Formula, Symmetry, Case, Theory, Electron affinity χ [eV]
AsP, -, 2D form, LDA, 4.32
ordered CdSn0.5Ge0.5As2(100) slab, #82, 6.0 Å film, HSE06, 3.66